First-principles data

crystal, symmetry, system, functional, remark, result
ZnInGaO4, R3m, "gold substituting for zinc (Au_{Zn}), ordered structure, +1 charge state, defect concentration 1×10²⁰ cm⁻³, electron-phonon scattering neglected", PBEsol (partly with r2SCAN force constants) + T-matrix and Boltzmann transport, "the same calculation in r2SCAN missed its lab check on dopants that give free carriers; the defect's scattering is probably a little low; the real, disordered material conducts heat much less well", average inverse relaxation time for phonon-defect scattering at 0.5 THz 0.046 ns⁻¹; average inverse relaxation time for phonon-defect scattering at 1 THz 0.91 ns⁻¹; average inverse relaxation time for phonon-defect scattering at 1.5 THz 8.7 ns⁻¹; average inverse relaxation time for phonon-defect scattering at 2 THz 91 ns⁻¹; average inverse relaxation time for phonon-defect scattering at 3 THz 73 ns⁻¹; average inverse relaxation time for phonon-defect scattering at 4 THz 70 ns⁻¹
a-SiO2 with a surface OH coverage of 4.1 per nm², -, "WF6 adsorbed, 1.45 nm² surface unit cell, gas-phase pressure of 10 Pa", transition-state theory on r2SCAN+rVV10, not checked against measurements; one patch of a glass that a learned potential made; the slab has a lower form, "log10 θ_mol,eq (fractional, non-reactive) at 250 °C -7.1"
H-terminated Si(100)-(2×1) (one H per dimer atom), -, "etch step (*Si)2(*SiH)SiF + HF(g) → (*Si)2SiF2 + *SiH2 (HF breaking the Si-Si dimer bond; doped with P; P in place of a subsurface Si, two bonds from the site), simulation cell of 1.18 nm²", HSE06-D3(BJ)//r2SCAN+rVV10, "not checked against measurements; a state is metallic, and so sensitive to the k-mesh; for very heavy doping, and the dopant's effect is uncertain by about 0.1 eV; its electronic state is in doubt", E(product) − E(separated reactants) -1.20 eV
bare Ru(0001) surface, -, "tricarbonyl(1,3-cyclohexadiene)ruthenium adsorbed on a full inhibitor layer of pyridine (bound by pyridine → pyridine*; 2.5 per nm²), less one molecule per cell,, A = 1.57 nm² per cell", transition-state theory on optB88-vdW//r2SCAN+rVV10, not checked against measurements; with estimated vibrations, activation energy for molecular desorption from the Arrhenius equation at 250 °C 3.23 eV; log10 of the rate coefficient for molecular desorption in s⁻¹ at 150 °C -17.6; log10 of the rate coefficient for molecular desorption in s⁻¹ at 250 °C -10.2; log10 of the rate coefficient for molecular desorption in s⁻¹ at 350 °C -5.3